Calculated properties

Sn2SSe [R3m] / rVV10 / calculated widest gap near the Fermi level 0.275 eV / calculated gap between filled and empty levels 0.275 eV
CdSnO2 (cadmium tin oxide) [P21/m], (001)-oriented surface, 15.3 Å slab / HSE06 hybrid DFT / calculated band gap 1.8 eV
quadruple perovskite LaFe4Cu3O12, neutral La_Cu defect, supercell of 40 atoms / DFT (PBEsol) / density of states within about 0.4 eV of the Fermi level 0.604 states/eV per atom / spin polarisation near the Fermi level -25.15 % / net spin moment of the cell 18.9 μB / largest spin moment on one atom 2.037 μB
TaFeTe2 (tantalum iron telluride) [P3m1], isolated sheet, 3-layer / PBEsol+SOC (remark: doubtful) / work function 4.4 eV
Zr2FePtSb2 (zirconium iron platinum antimonide) [I-42d] / HSE06 hybrid DFT / volume 20 Å³/atom
Co2FeAl [Fm-3m] / PBEsol+DMFT / largest lasting moment of a d shell in the paramagnet 2.565 μB / largest instantaneous moment of a d shell 2.777 μB
NaGeSb [P63mc], Si_Sb defect, 1 of 8 replaced / HSE06 hybrid DFT / calculated gap between filled and empty levels 0.000 eV
Fr2Pd3Te4 (francium palladium telluride) [Fmmm], (110)-oriented surface, 11.9 Å slab / HSE06 hybrid DFT / calculated band gap 0.4 eV